LAK on r2SCAN geometries gives an O atom (neighbours Ga at 1.84 Å (which has 4 O), Zn at 1.95 Å (4 O), In at 2.09 Å (5 O); 2.58 Å from the defect) at an O vacancy holding one H (charge +1; as H on metal; the missing O was bonded to 1 In, 1 Ga and 1 Zn; nearest metals Zn at 2.0 Å, Ga at 2.0 Å, In at 2.5 Å, Ga at 2.7 Å and Ga at 3.1 Å) in non-crystalline InGaZnO4 (remark: such values missed their lab check; a learned potential made the glass) a NQCC C_Q for ¹⁷O of 4.94 MHz and a quadrupolar asymmetry parameter η_Q of 0.38.